Calculated properties

When a Zn atom (bonded to 5 O; 3.61 Å from the defect) at an O vacancy holding one H (charge +1; as H on metal; the missing O was bonded to 2 In, 1 Ga and 1 Zn; nearest metals Ga at 1.8 Å, In at 2.2 Å, In at 2.6 Å, Zn at 3.6 Å and Zn at 3.7 Å) in low-density amorphous InGaZnO₄ (5.53 g/cm³) is calculated with LAK on r2SCAN geometries (remark: such values missed their lab check; a learned potential made the glass; includes a lasting rearrangement of the glass), the ⁶⁷Zn NMR quadrupolar coupling parameter C_Q is -18.4 MHz. We ran RPBE + dilute-defect thermodynamics on HfAl (Cmcm) (0.2 at.% excess Al) (remark: the same calculation in r2SCAN missed its lab check on diffusion in compounds; a lower path may exist) and found that its Q_eff for Al vacancy-mediated diffusion, ∥ b, 300 °C (E_f + Em) is 7.56 eV, its Q_eff for Hf vacancy-mediated diffusion, ∥ b, 300 °C (E_f + Em) is 4.06 eV, its Q_eff ∥ b (300 °C, Al antisite-vacancy pair, formation + migration) is 3.79 eV, its Q_eff ∥ b (300 °C, Hf antisite-vacancy pair, formation + migration) is 6.94 eV, its Q_eff for b-axis diffusion via divacancies at 300 °C, E_f + Em is 6.31 eV and its Q_eff for Hf interstitial-mediated diffusion, ∥ b, 300 °C (E_f + Em) is 6.16 eV. We ran rev-vdW-DF2 on the elementary step Ru(cyclo[CH₂CHCHCHCHCH])(C₆H₆)(ads) → Ru(C₆H₆)(ads) + cyclo[CH₂CHCHCHCHCH](ads) on the Ru(10-15) surface (remark: this method missed its lab check) and found that its reaction barrier measured from the adsorbed reactant is 0.49 eV. We ran HSE06 on W on Hf's site in monoclinic HfO2 (P21/c) and found that its zero-phonon line for electron capture in charge state +2 is 2.87 eV, its relaxation energy for electron capture in charge state +2 is 0.96 eV, its average vibrational quantum for electron capture by a centre of charge +2 is 87 meV, its lower-bound estimate of the Huang–Rhys parameter S for electron trapping in charge state +2 is 11.0, its classical energy barrier to non-radiative electron capture by the defect in charge state +2 is 0.96 eV and its Eem (radiative e⁻ capture, initial charge +2) is 1.92 eV. We ran optB88-vdW//rev-vdW-DF2 on the reaction 2 Al(CH3)3(g) + 1/2 [CoCl2]2(g) + H2(g) → Co(s) + 2 Al(CH3)2Cl(g) + 2 CH4(g) (remark: this method missed its lab check, putting depositions too far uphill) and found that its ΔE_elec of reaction is -4.33 eV, its ΔG at 200 °C with each gas at 1 bar is -4.20 eV, its ΔG at 300 °C with each gas at 1 bar is -4.22 eV and its ΔG at 400 °C with each gas at 1 bar is -4.22 eV. We ran rev-vdW-DF2 on adsorbed BHF on Mo(111) and found that its net adsorbate charge (Bader partitioning of the electron density) is -0.80 e, its ΔΦ_ads at an area of 1.2 nm² per adsorbate is 0.10 eV and its upper end of the adsorbate's harmonic vibrational spectrum is 1713 cm^-1. We ran r2SCAN+rVV10 on the reaction HCl(g) → HCl(surface, split or whole) on rearranged hydroxylated h-La₂O₃(0001) (OH-terminated) + 6.7 adsorbed HCl/nm² (1.20 nm² cell) (remark: not checked against measurements; a rebuilt layer, which a real surface needn't reach) and found that its mean ΔE_rxn from zero up to this coverage is -1.99 eV and its average reaction energy from 5.0 per nm² to this coverage is -2.03 eV. When the gas-phase reaction between SiH(CH₃)₃ and atomic H yielding Si(CH₃)₃ and H₂ by abstraction is calculated with ωB97X-D3(BJ), the r(Si–H) of the reacting bond in the first reactant is 1.49 Å, the Mayer bond order in reactant 1 of the Si–H bond involved in the reaction is 0.94 and the Hirshfeld atomic charge on silicon in reactant 1 is 0.36 e. When the reaction C4H7O2* + H2 → nPrCOOH + H* at a full inhibitor layer of butanoic acid (bound by nPrCOOH + NH2* → C4H7O2* + NH3; 4.3 per nm²) on amorphous Si₃N₄ with 4.3×10¹⁴ cm⁻² NH₂ and 4.3×10¹⁴ cm⁻² NH (1.16 nm² cell) is calculated with ωB97M-V//r2SCAN+rVV10 (remark: r2SCAN+rVV10 missed its lab check on layers' densities and losses; its edge-sharing tetrahedra may be unusually reactive; one patch of a glass that a learned potential made; the slab has a lower form), the energy barrier with respect to the adsorbed state is 2.14 eV, the ΔETS (vs. separated reactants) is 2.04 eV, the reaction energy before product desorption, relative to the separated reactants is 0.51 eV, the reaction energy from the separated reactants to the separated products is 1.34 eV and the energy required to desorb the gaseous product is 0.83 eV. We ran HSE06-D3(BJ)//r2SCAN+rVV10 on butylsilane adsorbed on a-Al₂O₃ with an OH site density of 7.2 sites/nm² (1.11 nm² cell) (remark: not checked against measurements; includes a surface proton's move; one patch of a glass that a learned potential made; the slab has a lower form) and found that its E_ads of the molecule (negative = bound) is -0.90 eV. When rhodium at the zirconium position (RhZr) in monoclinic zirconia (P2₁/c) (net spin 1 μB at charge -4 and 0 μB at charge -5, in a metastable form at charge -4) is calculated with HSE06 (remark: one charge is never the lowest (negative U); it has rearranged away from the named sites; one vibration describes it poorly; the host also self-traps holes; such barriers missed their lab check, and real ones can be far lower), the ΔEb for h⁺ capture (Marcus), initial charge state -5 is 1.70 eV. When acetylacetone (enol) adsorbed on TiN(111), with a full layer of O in the places of the next N, and H on one O in three (coverage 1.08 per nm², intact) is calculated with r2SCAN+rVV10 (remark: an idealized termination), the d_min(H···O) for O-H···O hydrogen bonds donated by the surface is 1.70 Å and the largest change in oxygen-hydrogen bond length on adsorption is -0.018 Å. When gaseous Ti2(C3H9NSi)2(C5H4Me)2Cl2 (C3H9NSi has SMILES C[Si](C)(C)[N-2]) (from the crystal with space group P-421c, 4 formula units per primitive cell) is calculated with rev-vdW-DF2, the permanent dipole moment is 4.04 D, the mean Ti-Cl bond length is 2.270 Å, the mean Ti-N bond length is 1.905 Å, the mean Ti-C bond length is 2.410 Å and the mean bridged Ti-Ti distance is 2.792 Å. We ran r2SCAN on r2SCAN+rVV10 geometries on an O atom (bonded to H, and to Si of the surface) of intact adsorbed OH on clean NiSi(010) surface (indexed in Pnma with b as the shortest axis) (coverage 0.89 per nm²) (remark: the thin slab distorts; the surface is metastable, as it has a lower form) and found that its Q_Bader of O (ground state) is -1.47 e, its Q_Bader of O (final state, incl. core-hole charge) is -1.13 e and its adsorbate Bader electron gain in the core-hole state (overstates charge transfer) is 0.32. When Hacac adsorbed on Al/Rh-terminated RhAl(110) (Hacac: acetylacetone (enol)) is calculated with optB88-vdW//rev-vdW-DF2 (remark: the same calculation in rev-vdW-DF2 missed its lab check), the adsorption energy, with more negative values meaning stronger binding is -1.22 eV and the formation energy referenced to gas-phase CH₄, H₂O and H₂ is 4.01 eV. When V solute substituting for Al at the edge dislocation with Burgers vector 1/2⟨110⟩ in Al (aluminum) (Fm-3m) (Burgers vector 1/2⟨110⟩, line along ⟨112⟩, glide plane (111), one defect per 9.8 Å of line) is calculated with PBEsol (remark: the same calculation in r2SCAN missed its lab check; only the best place tried, as it's hardly bound or is repelled), the binding energy to the dislocation (positive = attractive) is 0.01 eV.